{"compound": "CrF5", "space_group": "Pbcm", "method": "B1WC", "remark": "doubtful", "computed largest Eg near the Fermi energy [eV]": 2.311}
{"compound": "SrCaSi", "space_group": "P31m", "system": "Sr_Ca[0], 27-atom simulation cell", "method": "B1WC", "remark": "doubtful", "computed largest Eg near the Fermi energy [eV]": 0.300, "computed E_LUMO − E_HOMO [eV]": 0.300}
{"compound": "KAgCdSe2", "space_group": "P-1", "system": "Cu_Ag (site 2 of 2), 1 of 6 replaced", "method": "GW (G0W0 from r2SCAN)", "computed largest Eg near the Fermi energy [eV]": 2.785, "computed E_LUMO − E_HOMO [eV]": 2.785}
{"compound": "BeZnTe2", "space_group": "Pmc21", "system": "Zn_Te[0] (site 1 of 2), 32-atom simulation cell", "method": "DD-RSH-CAM", "computed largest Eg near the Fermi energy [eV]": 1.247, "computed E_LUMO − E_HOMO [eV]": 1.247, "total spin moment per cell [μ_B]": 2}
{"compound": "Pb3Zr2TiO9", "space_group": "P3m1", "system": "V_Pb[0] (site 1 of 3), 30-atom simulation cell", "method": "TPSSh", "computed largest Eg near the Fermi energy [eV]": 3.420, "computed E_LUMO − E_HOMO [eV]": 0.000, "total spin moment per cell [μ_B]": 1.999, "largest local magnetic moment (spin contribution) [μ_B]": 0.229}
{"compound": "pyrite-type GeN2", "space_group": "Pa-3", "system": "As_N, 12.5% As-doped", "method": "HSE06", "computed largest Eg near the Fermi energy [eV]": 1.844, "computed E_LUMO − E_HOMO [eV]": 1.844}
{"compound": "InGa5AsSb5", "space_group": "P2", "system": "As_Sb[0] (site 2 of 3), 24-atom simulation cell", "method": "HSE06", "computed largest Eg near the Fermi energy [eV]": 0.365, "computed E_LUMO − E_HOMO [eV]": 0.365}
{"compound": "HfNH", "space_group": "F-43m", "system": "As_N, 12.5% As-doped", "method": "DSH", "computed largest Eg near the Fermi energy [eV]": 2.284, "computed E_LUMO − E_HOMO [eV]": 2.284}